compound  space group  case  theory  remark  result
CHf2N4  No. 164  Sc_Hf  r2SCAN, against HSE06's band edges  -  depth of the donor charge transition level from the CBM 2.94 eV; depth of the defect's deepest level from the nearer band edge 0.60 eV; acceptor level position above Ev 0.60 eV
Be2CdSe3  No. 43  C_Se  r2SCAN, against HSE06's band edges  -  depth of the donor charge transition level from the CBM 3.03 eV; acceptor level position above Ev 0.70 eV; depth of the defect's deepest level from the nearer band edge 1.53 eV
Ga4HgSb4Te  No. 160  H_i  r2SCAN, against HSE06's band edges  -  depth of the donor charge transition level from the CBM 0.10 eV; depth of the defect's deepest level from the nearer band edge 0.10 eV; acceptor level position above Ev 0.36 eV; E_f(H_i⁺, EF = E_VBM) 1.43 eV
NbO4Sn  No. 8  Ni_i  r2SCAN, against HSE06's band edges  -  depth of the donor charge transition level from the CBM 0.29 eV; depth of the defect's deepest level from the nearer band edge 0.93 eV
N3ScY2  No. 164  Ag_i  a hydrogen-like model (on r2SCAN's band mass)  a hydrogen-like estimate  depth of the donor charge transition level from the CBM 0.00 eV; depth of the defect's deepest level from the nearer band edge 0.00 eV
BeN4Si2Zn  No. 82  Se_i  r2SCAN, against HSE06's band edges  -  depth of the donor charge transition level from the CBM 2.24 eV; acceptor level position above Ev 4.73 eV; depth of the defect's deepest level from the nearer band edge 2.31 eV
calciotantite (CaO11Ta4)  -  H_i  r2SCAN, against HSE06's band edges  -  depth of the donor charge transition level from the CBM 0.77 eV; acceptor level position above Ev 4.33 eV; depth of the defect's deepest level from the nearer band edge 0.77 eV; defect formation energy of the +1 hydrogen interstitial at the valence band edge with respect to gaseous H2 -2.42 eV
ordered CdTe0.5Se0.5  No. 115  Bi_Se  r2SCAN+rVV10, against HSE06's band edges  -  depth of the donor charge transition level from the CBM 1.10 eV; acceptor level position above Ev 0.94 eV; depth of the defect's deepest level from the nearer band edge 0.41 eV; defect emission peak energy 0.69 eV; classical capture barrier height in the configuration coordinate diagram 0.48 eV